Calculated properties

With r²SCAN+U+rVV10 shifted to the HSE06 gap, we obtain for BeInVF6 [P1] a n (λ = 589 nm, E at 48° to b) of 1.62, a n(589 nm) at 36° from the a axis of 1.68 and a n (λ = 589 nm, E at 42° to b) of 1.74.

Calculations on C14H18BrNO3S [P-1, #2] with HSE yield a theoretical minimum direct band gap of 5.03 eV and a theoretical electronic band gap Eg with SOC included of 5.03 eV.

With r²SCAN+rVV10, we obtain for SbSnY2 [Cmcm, #63] a product of resistivity and electron mean free path along the least favourable axis of 65.4 ×10⁻¹⁶ Ω m².

Calculations on BiNaO8Se2 [C2/m, #12] with r²SCAN yield a ⟨V_Bader⟩(Na) of 8.8 Å3, a ⟨V_Bader⟩(Bi) of 17.9 Å3, a ⟨V_Bader⟩(Se) of 8.7 Å3 and a ⟨V_Bader⟩(O) of 17.4 Å3.

With r²SCAN, we obtain for AlMoRu2 [P4/mmm, #123] a wavelength at the reflectance minimum of 440 nm and a R at the reflectance dip of 55 %.

With r²SCAN, we obtain for NiPS [P2_13, #198] a Ni 3d partial density of states at the Fermi level per eV per Ni atom of 0.86, a P 3p partial density of states at the Fermi level per eV per P atom of 0.28 and a S 3p partial density of states at the Fermi level per eV per S atom of 0.26.

With HSE, we obtain for EuF6NaRb2 [I4/m, #87] a theoretical VBM–CBM gap of 5.21 eV.

Calculations on Bi2O5P [C2/c, #15] with r²SCAN yield a r²SCAN energy gap without spin-orbit interaction of 1.93 eV.

With r²SCAN, we obtain for BiCuMo2O8 [P1, #1] a 24 component of the elastic stiffness tensor in Voigt notation of 6.8 GPa, a 25 component of the elastic stiffness tensor in Voigt notation of 14.3 GPa, a 26 component of the elastic stiffness tensor in Voigt notation of -31.8 GPa, a 34 component of the elastic stiffness tensor in Voigt notation of 10.2 GPa, a 35 component of the elastic stiffness tensor in Voigt notation of -17.6 GPa and a 36 component of the elastic stiffness tensor in Voigt notation of -18.8 GPa.

With r²SCAN, we obtain for Ca2Mg4Sr3 [P-3m1, #164] a formation energy per atom of -0.02 eV per atom.

Calculations on FK2O10ScSi4 [I4/m, #87] with r²SCAN yield a conduction-band effective mass parallel to the ab plane of 0.55 m₀ and an electron effective mass along c of 0.53 m₀.

With r²SCAN+U, we obtain for FeO4SiZn [Cmcm, #63] a modulus of rigidity of 59.0 GPa, a Young's modulus of elasticity of 157 GPa, a Poisson's ratio σ of 0.33, a ρ_calc of 4.73 g/cc, a bulk modulus −V(∂P/∂V) of 152 GPa and a universal anisotropy of 0.74.

With r²SCAN, we obtain for KBa2Ta3O10 [P4/mmm] a minimum Ta–O interatomic distance of 1.76 angstrom, a minimum Ba–O interatomic distance of 2.77 angstrom and a minimum K–O interatomic distance of 3.14 angstrom.

With r²SCAN+rVV10, we obtain for C6H15ClN2S [P-1] an avg. Bader charge (C) of 0.22 e, an avg. Bader charge (H) of 0.13 e, an avg. Bader charge (N) of -1.21 e, an avg. Bader charge (S) of -0.10 e and an avg. Bader charge (Cl) of -0.76 e.

Calculations on HScSn [P-6m2, #187] with r²SCAN yield an unscreened intraband plasma energy of 5.62 eV, a minimum unscreened plasma energy over polarizations of 2.61 eV, a lowest-energy plasmon of 15.22 eV, an onset of interband transitions of 0.73 eV, a solar energy absorption of an opaque layer of 45 % and a T_lum (film thickness 10 nm) of 24 %.

Calculations on Bi6Ti3WO18 [P1] with HSE yield a theoretical minimum direct band gap of 3.75 eV, a theoretical electronic band gap Eg with SOC included of 3.51 eV and a theoretical min. direct gap (incl. SOC) of 3.67 eV.

With r²SCAN, we obtain for Al5CrHf [P4/mmm, #123] an imaginary dielectric function ε2 (interband only) at 3 eV of 17 and an imaginary dielectric function ε2 (interband only) at 5 eV of 11.

Calculations on Mg4Rh2SnSi [P-6m2] with r²SCAN yield a modulus of rigidity of 50.2 GPa, a Young's modulus of elasticity of 128 GPa, a Poisson's ratio σ of 0.28, a ρ_calc of 5.18 g/cc, a bulk modulus −V(∂P/∂V) of 89.1 GPa and a universal anisotropy of 0.33.

With r²SCAN, we obtain for MgRh2In [Fm-3m] an imaginary dielectric function ε2 (interband only) at 3 eV of 9.8 and an imaginary dielectric function ε2 (interband only) at 5 eV of 7.1.

With r²SCAN, we obtain for LaIrIn2 [Cmcm] an imaginary dielectric function ε2 (interband only) at 3 eV of 19 and an imaginary dielectric function ε2 (interband only) at 5 eV of 9.2.

With r²SCAN+rVV10, we obtain for LaS6Yb3 [P2_1/m, #11] a minimum Yb–S interatomic distance of 2.63 angstrom and a minimum La–S interatomic distance of 2.94 angstrom.

Calculations on GaNiPdRh [F-43m, #216] with r²SCAN yield an unscreened intraband plasma energy of 4.37 eV, a lowest-energy plasmon of 16.66 eV, a solar energy absorption of an opaque layer of 41 %, a T_lum (film thickness 10 nm) of 18 % and an average interband ε₂ between 800 and 2500 nm of 29.

Calculations on LiAg2CuBr4 [Pmn21] with r²SCAN+SOC yield a band gap Eg including spin-orbit coupling (r2SCAN) of 1.47 eV.

With r²SCAN+rVV10, we obtain for AtO2Ta [Cmcm, #63] an electron mass parallel to the a-axis of 0.27 m₀ and an electron effective mass along c of 0.42 m₀.